Calculated properties

With HSE06 on r²SCAN geometries, we obtain for a Ga atom (bonded to 4 O; 3.27 Å from the defect) at an O vacancy holding one H (charge +1; as H on metal; the missing O was bonded to 3 In and 1 Zn; nearest metals Zn at 1.8 Å, In at 2.2 Å, In at 2.3 Å, In at 2.5 Å and Zn at 3.0 Å) in amorphous form of InGaZnO$_4$ (remark: such values missed their lab check; a learned potential made the glass) a C_Q(⁷¹Ga) of -20.5 MHz.